When a neutral Si vacancy (next to 4 Si, 2 Ta and 2 Ti) in ZrTiTa2Si8 [Amm2] (36-atom cell, from the pure elements) is calculated with hybrid DFT (HSE06) (remark: doubtful: it includes the strain energy of another functional's geometry), the energy of formation is 0.46 eV.